Calculated properties

SnSiGe2 [C2/m] was studied in hybrid DFT (HSE06), where its ΔH_f equals 0.07 eV/atom.
Within hybrid DFT (HSE06), Au2ZnSnSTe3 [Cm] (remark: doubtful: it includes the strain energy of another functional's geometry) is found to have a ΔH_f of -0.23 eV/atom.
Within DFT (r2SCAN), Ni2AuIn [P4/mmm] is found to have a ΔH_f of -0.09 eV/atom.
Within SevenNet-l3i5 (machine-learned potential), Ta3Nb2Ag [P4/mmm] (remark: doubtful: it relaxed to a cell whose proportions differ from the given one's by over 8%) is found to have a ΔH_f of 0.08 eV/atom.
LuTeCl [P4/nmm] was studied in SevenNet-l3i5 (machine-learned potential), where its ΔH_f equals -1.60 eV/atom.
Within DFT-PBEsol, AgMgInSe3 [Cm] is found to have a ΔH_f of -0.63 eV/atom.
HfW2TiSi4 [Pm] was studied in DFT (LDA) (remark: doubtful: it includes the strain energy of another functional's geometry), where its ΔH_f equals -0.45 eV/atom.
Ti3Pt2Al [P4/mmm] was studied in DFT-PBEsol, where its ΔH_f equals -0.75 eV/atom.
Within hybrid DFT (HSE06), K6O2Se [P-31m] is found to have a ΔH_f of -1.03 eV/atom.
Ni5PtRh2 [I4/mmm] was studied in MACE-MPA-0 (machine-learned potential), where its ΔH_f equals 0.01 eV/atom.
Within SevenNet-l3i5 (machine-learned potential), TiAu2Ga [P63/mmc] is found to have a ΔH_f of -0.34 eV/atom.
Within PET-OMat-S (machine-learned potential), SbAl3BAs5 [R3m] is found to have a ΔH_f of -0.05 eV/atom.